Computed values

formula & symmetry & theory & remark & alloy formation enthalpy from the Fm$\bar{3}$m parent compounds KI and KF [meV per atom] \\
\hline
K$_{4}$IF$_{3}$ & Pm$\bar{3}$m, cubic & PBE & doubtful: the cell and its end members may not have kept one structure & 264.1 \\